monoclinic hafnium(IV) oxide [P21/c], Mg_{Hf}-S_{O}, charge -1, spin 1/2, on the O site with 3 Hf at a mean 2.08 Å, about C1 symmetry, nucleus: Hf with 6 O at 2.09 to 2.22 Å and 1 S at 2.47 Å, 2.47 Å from the atom with the most spin; r2SCAN on HSE06 geometries (remark: this charge is never the stable one); net spin on the atom (in its Voronoi cell) -0.001 electrons
monoclinic zirconium(IV) oxide [P21/c], C_{O}-Cl_{O}, charge -2, spin 1/2, on the O site with 4 Zr at a mean 2.21 Å and the O site with 3 Zr at a mean 2.09 Å, about C1 symmetry, nucleus: Zr with 7 O at 2.02 to 2.31 Å, 3.27 Å from the atom with the most spin; PBEsol on HSE06 geometries; net spin on the atom (in its Voronoi cell) 0.026 electrons
zircon-type hafnium(IV) silicate, Y_{Hf}-Y_{Hf}, charge 0, spin 1, about C2h symmetry, nucleus: O with 1 Si at 1.60 Å and 2 Hf at 2.13 to 2.29 Å, 2.67 Å from the atom with the most spin, mean of 4 alike; r2SCAN on HSE06 geometries; net spin on the atom (in its Voronoi cell) 0.055 electrons
4H-carborundum, B_{Si}-Mg_{Si}, 4H polytype, charge -1, spin 1, on the quasi-cubic site of Si and the quasi-cubic site of Si, about C1 symmetry, nucleus: C with 1 B at 1.78 Å and 3 Si at 1.88 to 1.90 Å, 2.63 Å from the atom with the most spin; r2SCAN on HSE06 geometries (remark: the ground state is unsure); net spin on the atom (in its Voronoi cell) 0.103 electrons
ZrSiO4 [I41/amd], Al on Si's site next to Al on Si's site, charge -1, spin 1/2, about Cs symmetry, nucleus: Si with 4 O at 1.62 to 1.63 Å, 3.55 Å from the atom with the most spin, mean of 2 alike; DD-PBE0 on HSE06 geometries (remark: this charge is never the stable one); net spin on the atom (in its Voronoi cell) 0.000 electrons
zinc-blende boron nitride, Si_{B}-V_{B}, charge -1, spin 1/2, about Cs symmetry, nucleus: Si with 4 N at 1.62 to 1.74 Å, part of the defect, 3.97 Å from the atom with the most spin; DD-PBE0 on HSE06 geometries; net spin on the atom (in its Voronoi cell) 0.004 electrons
rutile titanium(IV) oxide, Ag_{Ti} defect, charge -2, spin 1/2, about C2h symmetry, nucleus: Ti with 6 O at 1.85 to 2.00 Å, 3.58 Å from the atom with the most spin, mean of 4 alike; PBEsol on HSE06 geometries; net spin on the atom (in its Voronoi cell) 0.009 electrons
zinc-blende SiGe [F-43m], Zn on Si's site, an ordered alloy, charge -1, spin 1/2, about Cs symmetry, nucleus: Si with 4 Ge at 2.40 to 2.41 Å, 6.08 Å from the atom with the most spin; r2SCAN on HSE06 geometries (remark: probably depends on the cell's size); net spin on the atom (in its Voronoi cell) 0.023 electrons
diamond-cubic germanium [Fd-3m], Sb_{Ge}-V_{Ge}, at the measured lattice, charge 0, spin 1/2, about Cs symmetry, nucleus: Ge with 3 Ge at 2.47 to 2.57 Å, 3.64 Å from the atom with the most spin, mean of 2 alike; PBEsol on HSE06 geometries (remark: another electronic state than HSE06's); net spin on the atom (in its Voronoi cell) 0.028 electrons
hafnium zirconate [Pc], S_{O} defect, polar orthorhombic phase, Hf and Zr in alternate (001) planes, charge +3, spin 1/2, on the O site with 2 Hf and 1 Zr at a mean 2.11 Å, about C1 symmetry, nucleus: Hf with 7 O at 2.06 to 2.35 Å and 1 S at 2.97 Å, 2.97 Å from the atom with the most spin; PBEsol on HSE06 geometries (remark: this charge is never the stable one); net spin on the atom (in its Voronoi cell) 0.002 electrons
wurtzite AlN [P63mc], Hf on Al's site next to Zr on Al's site, charge 0, spin 1, about Cs symmetry, nucleus: Zr with 5 N at 2.09 to 2.79 Å, part of the defect and with the most spin; PBEsol on HSE06 geometries (remark: the ground state is unsure); net spin on the atom (in its Voronoi cell) 0.708 electrons
zinc-blende gallium monoarsenide, Pd_{Ga} defect, charge 0, spin 3/2, about Td symmetry, nucleus: Pd with 4 As at 2.45 to 2.46 Å, part of the defect and with the most spin; DD-PBE0 on HSE06 geometries (remark: the ground state is unsure); net spin on the atom (in its Voronoi cell) 0.812 electrons
corundum (aluminum(III) oxide), Cl_{O}-Ga_{Al}, charge 0, spin 1/2, about C1 symmetry, nucleus: Cl with 3 Al at 2.13 to 2.23 Å and 1 Ga at 2.43 Å, part of the defect, 2.43 Å from the atom with the most spin; HSE (remark: this charge is never the stable one); net spin on the atom (in its Voronoi cell) 0.046 electrons; net s spin on the atom (in its PAW sphere) 0.004 electrons; net p spin on the atom (in its PAW sphere) 0.016 electrons; net d spin on the atom (in its PAW sphere) 0.013 electrons
rutile tin(IV) oxide, Ga_{Sn}-In_{Sn}, charge -1, spin 1/2, about Cs symmetry, nucleus: Sn with 6 O at 2.04 to 2.07 Å, 4.78 Å from the atom with the most spin; r2SCAN on HSE06 geometries; net spin on the atom (in its Voronoi cell) -0.001 electrons
ZB indium monophosphide, C_{P}-V_{P}, charge +1, spin 1/2, about Cs symmetry, nucleus: In with 4 P at 2.55 to 2.59 Å, 4.11 Å from the atom with the most spin, mean of 2 alike; PBEsol on HSE06 geometries (remark: this charge is never the stable one); net spin on the atom (in its Voronoi cell) 0.009 electrons
tetragonal SrTiO3 [I4/mcm], Ni on Ti's site, charge -1, spin 1/2, about C1 symmetry, nucleus: Ti with 6 O at 1.84 to 2.04 Å, 3.88 Å from the atom with the most spin, mean of 2 alike; r2SCAN on HSE06 geometries (remark: some of the distortion may be the host's own); net spin on the atom (in its Voronoi cell) 0.018 electrons
elemental silicon-I, S_{Si}-N_{i}, charge 0, spin 1/2, about Cs symmetry, nucleus: Si with 4 Si at 2.36 to 2.37 Å, 3.8 Å from the atom with the most spin, mean of 2 alike; r2SCAN on HSE06 geometries (remark: the cell is far too small for this state); net spin on the atom (in its Voronoi cell) 0.015 electrons
cubic gallium monophosphide, Ga_{P} defect, charge +1, spin 3/2, about Td symmetry, nucleus: P with 4 Ga at 2.36 Å, 6.68 Å from the atom with the most spin, mean of 12 alike; r2SCAN on HSE06 geometries (remark: the ground state is unsure); net spin on the atom (in its Voronoi cell) 0.001 electrons
wurtzite gallium mononitride, Ca_{Ga}-Cd_{Ga}, charge +1, spin 3/2, about C1 symmetry, nucleus: Cd with 4 N at 2.12 to 2.17 Å, part of the defect, 4.01 Å from the atom with the most spin; DD-PBE0 on HSE06 geometries (remark: a state with opposed spins is lower; the ground state is unsure); net spin on the atom (in its Voronoi cell) 0.063 electrons
MgO [Fm-3m], Co on Mg's site, charge +2, spin 1/2, about D3d symmetry, nucleus: Co with 6 O at 1.92 Å, part of the defect and with the most spin; HSE; net spin on the atom (in its Voronoi cell) 1.187 electrons; net s spin on the atom (in its PAW sphere) 0.009 electrons; net p spin on the atom (in its PAW sphere) 0.020 electrons; net d spin on the atom (in its PAW sphere) 1.157 electrons
cubic diindium trioxide, Ti_{In}-O_{i}, charge +2, spin 1/2, on the In site with 6 O at a mean 2.19 Å, about C1 symmetry, nucleus: In with 6 O at 2.13 to 2.24 Å, 4.94 Å from the atom with the most spin; r2SCAN on HSE06 geometries; net spin on the atom (in its Voronoi cell) 0.000 electrons
cubic Y2O3 [Ia-3], Cu on Y's site, charge +2, spin 1, on the Y site with 6 O at a mean 2.28 Å, about C1 symmetry, nucleus: Cu with 4 O at 1.85 to 1.90 Å, part of the defect, 3.05 Å from the atom with the most spin; r2SCAN on HSE06 geometries (remark: a lower, rearranged state exists); net spin on the atom (in its Voronoi cell) 0.023 electrons
hexagonal lanthanum sesquioxide [P-3m1], Co_{La} defect, charge +1, spin 5/2, about C3v symmetry, nucleus: La with 7 O at 2.34 to 2.82 Å, 5.34 Å from the atom with the most spin; DD-PBE0 on HSE06 geometries; net spin on the atom (in its Voronoi cell) 0.000 electrons